{"compound": "Pb₂ZrTiO₆", "space_group": "R3m", "system": "P substitutional on Ti", "method": "r2SCAN with HSE06 band edges", "remark": "such peaks were too low in GaN; this method missed its lab check on levels", "emission peak if radiative (hole capture at charge -1) [eV]": 1.06}
{"compound": "monoclinic As₂Se₃", "system": "Si substitutional on As, Wyckoff position 4e, coordinated by 3 Se at 2.42 Å on average", "method": "r2SCAN+rVV10 with HSE06 band edges", "remark": "a charge may not be stable; such peaks were too low in GaN; this method missed its lab check on levels", "emission peak if radiative (hole capture at charge -1) [eV]": 0.73}
{"compound": "α-GeTe", "system": "Nb substitutional on Ge", "method": "r2SCAN+rVV10 with HSE06 band edges", "remark": "a charge may not be stable; such peaks were too low in GaN; this method missed its lab check on levels", "emission peak if radiative (electron capture at charge +1) [eV]": 0.40}
{"compound": "monoclinic Ga₂O₃", "system": "interstitial Cl atom", "method": "r2SCAN with HSE06 band edges", "remark": "a lower state may be missing; such peaks were too low in GaN", "emission peak if radiative (hole capture at charge -1) [eV]": 1.18}
{"compound": "C", "space_group": "Fd-3m", "system": "Gd on C's site", "method": "r2SCAN with HSE06 band edges", "remark": "not converged with the cell's size; such peaks were too low in GaN; this method missed its lab check on levels", "emission peak if radiative (electron capture at charge 0) [eV]": 2.47}
{"compound": "ferroelectric orthorhombic ZrO₂", "system": "interstitial Si atom", "method": "r2SCAN with HSE06 band edges", "remark": "a lower state may be missing; such peaks were too low in GaN", "emission peak if radiative (hole capture at charge +2) [eV]": 2.10}
{"compound": "α-AlF3", "space_group": "R-3c", "system": "interstitial Co", "method": "r2SCAN with HSE06 band edges", "remark": "a lower state may be missing; an unsure finite-size correction; such peaks were too low in GaN", "emission peak if radiative (electron capture at charge +2) [eV]": 3.76}
{"compound": "4H-SiC", "space_group": "P63mc", "system": "Ba on Si's site, on the 2a site with 4 C neighbours at a mean 1.88 Å", "method": "r2SCAN with HSE06 band edges", "remark": "such peaks were too low in GaN", "emission peak if radiative (hole capture at charge -1) [eV]": 1.39}
{"compound": "tetragonal BaTiO3", "space_group": "P4mm", "system": "Zn on Ti's site", "method": "r2SCAN with HSE06 band edges + a polaron self-interaction correction", "remark": "the perfect host is probably unstable at 0 K; a charge may not be stable; such peaks were too low in GaN", "emission peak if radiative (electron capture at charge -1) [eV]": 2.08}
{"compound": "HfZrO₄", "space_group": "Cmmm", "system": "La substitutional on Zr", "method": "r2SCAN with HSE06 band edges + a polaron self-interaction correction", "remark": "such peaks were too low in GaN; this method missed its lab check on levels", "emission peak if radiative (electron capture at charge 0) [eV]": 3.54}
{"compound": "alpha-Al₂O₃", "space_group": "R3̄c", "system": "N substitutional on O", "method": "r2SCAN with HSE06 band edges", "remark": "such peaks were too low in GaN; this method missed its lab check on levels", "emission peak if radiative (electron capture at charge 0) [eV]": 3.59}
{"compound": "rhombohedral YOF", "space_group": "R-3m", "system": "interstitial C", "method": "r2SCAN with HSE06 band edges", "remark": "a lower state may be missing; such peaks were too low in GaN", "emission peak if radiative (electron capture at charge +2) [eV]": 2.09}
{"compound": "wurtzite AlN", "space_group": "P6₃mc", "system": "Nb substitutional on Al", "method": "r2SCAN with HSE06 band edges", "remark": "such peaks were too low in GaN", "emission peak if radiative (hole capture at charge +1) [eV]": 2.13}
{"compound": "rhombohedral perovskite LaAlO₃", "system": "interstitial Ti atom", "method": "r2SCAN with HSE06 band edges", "remark": "a lower state may be missing; such peaks were too low in GaN", "emission peak if radiative (hole capture at charge +2) [eV]": 2.18}
{"compound": "c-BN", "system": "interstitial Fe atom", "method": "r2SCAN with HSE06 band edges", "remark": "a lower state may be missing; such peaks were too low in GaN", "emission peak if radiative (electron capture at charge +2) [eV]": 2.57}
{"compound": "ZnInGaO₄", "space_group": "R3m", "system": "Sb substitutional on Zn", "method": "r2SCAN with HSE06 band edges", "remark": "an unsure finite-size correction; a charge may not be stable; such peaks were too low in GaN", "emission peak if radiative (hole capture at charge +2) [eV]": 1.26}
{"compound": "2H-WSe2", "space_group": "P63/mmc", "system": "Zn on W's site", "method": "r2SCAN+rVV10 with HSE06 band edges", "remark": "such peaks were too low in GaN", "emission peak if radiative (hole capture at charge -2) [eV]": 1.07}
{"compound": "diamond cubic Si", "system": "interstitial Mo atom", "method": "r2SCAN with HSE06 band edges", "remark": "a lower state may be missing; such peaks were too low in GaN", "emission peak if radiative (electron capture at charge +1) [eV]": 0.69}
{"compound": "alpha-quartz GeO2", "space_group": "P3121", "system": "interstitial Si", "method": "r2SCAN with HSE06 band edges", "remark": "a lower state may be missing; an unsure finite-size correction; a charge may not be stable; the guest may have taken a host atom's site; such peaks were too low in GaN", "emission peak if radiative (electron capture at charge +3) [eV]": 2.81}
{"compound": "ferroelectric LiNbO3", "space_group": "R3c", "system": "Mo on Nb's site", "method": "r2SCAN with HSE06 band edges", "remark": "a charge may not be stable; such peaks were too low in GaN", "emission peak if radiative (hole capture at charge 0) [eV]": 2.73}
{"compound": "zinc-blende CdS", "space_group": "F-43m", "system": "Sb on Cd's site", "method": "r2SCAN with HSE06 band edges", "remark": "such peaks were too low in GaN", "emission peak if radiative (electron capture at charge +2) [eV]": 1.11}
{"compound": "monoclinic HfO2", "space_group": "P21/c", "system": "Ta on Hf's site", "method": "r2SCAN with HSE06 band edges", "remark": "such peaks were too low in GaN; this method missed its lab check on levels", "emission peak if radiative (hole capture at charge 0) [eV]": 3.64}
{"compound": "2H-MoSe₂", "system": "As substitutional on Mo", "method": "r2SCAN+rVV10 with HSE06 band edges", "remark": "such peaks were too low in GaN; this method missed its lab check on levels", "emission peak if radiative (electron capture at charge 0) [eV]": 0.76}
{"compound": "α-Si₃N₄", "space_group": "P31c", "system": "In substitutional on Si, substitutional on Wyckoff letter c (multiplicity 6), nitrogen coordination number 4, mean neighbour distance 1.74 Å", "method": "r2SCAN with HSE06 band edges + a polaron self-interaction correction", "remark": "a charge may not be stable; such peaks were too low in GaN; this method missed its lab check on levels", "emission peak if radiative (electron capture at charge 0) [eV]": 4.33}
{"compound": "CuAu-ordered GaAlAs₂", "space_group": "P4̄m2", "system": "Ag substitutional on Al, alloy with ordered site occupancies", "method": "r2SCAN with HSE06 band edges", "remark": "such peaks were too low in GaN", "emission peak if radiative (hole capture at charge -2) [eV]": 0.84}
{"compound": "zinc-blende AlAs", "space_group": "F4̄3m", "system": "interstitial Co atom", "method": "r2SCAN with HSE06 band edges", "remark": "a lower state may be missing; a charge may not be stable; such peaks were too low in GaN", "emission peak if radiative (hole capture at charge 0) [eV]": 1.21}
{"compound": "GeAsSe", "space_group": "Pnna", "system": "interstitial Fe atom", "method": "r2SCAN+rVV10 with HSE06 band edges", "remark": "a lower state may be missing; such peaks were too low in GaN", "emission peak if radiative (electron capture at charge +2) [eV]": 1.42}
{"compound": "zinc-blende BP", "system": "interstitial Cr atom", "method": "r2SCAN with HSE06 band edges", "remark": "a lower state may be missing; such peaks were too low in GaN", "emission peak if radiative (electron capture at charge +1) [eV]": 1.12}
{"compound": "2H-MoS₂", "system": "Na substitutional on Mo", "method": "r2SCAN+rVV10 with HSE06 band edges", "remark": "a lower state may be missing; such peaks were too low in GaN", "emission peak if radiative (hole capture at charge -2) [eV]": 0.89}
{"compound": "MgAl₂O₄ spinel", "system": "Co substitutional on Mg", "method": "r2SCAN with HSE06 band edges", "remark": "such peaks were too low in GaN; this method missed its lab check on levels", "emission peak if radiative (electron capture at charge +1) [eV]": 3.77}
{"compound": "GeSi₃", "space_group": "P4̄m2", "system": "Na substitutional on Si, ordered alloy, Wyckoff 2g, site coordination 2 Si + 2 Ge, d_avg = 2.38 Å", "method": "r2SCAN with HSE06 band edges", "remark": "such peaks were too low in GaN; this method missed its lab check on levels", "emission peak if radiative (electron capture at charge +1) [eV]": 0.49}
{"compound": "wurtzite GaN", "system": "vanadium substitutional on Ga", "method": "r2SCAN with HSE06 band edges", "remark": "such peaks were too low in GaN; this method missed its lab check on levels", "emission peak if radiative (electron capture at charge +2) [eV]": 1.30}